Calculated properties

Task: estimate the the learned potential PET-OMat (on structures that it relaxed and DFT didn't) result for La5Sb3As (P63/mcm) (ion: La, by: vacancy).
Answer: vacancy-mediated La migration barrier (MLIP) 1.09 eV and MLIP migration energy for three-dimensional vacancy-mediated La diffusion 1.87 eV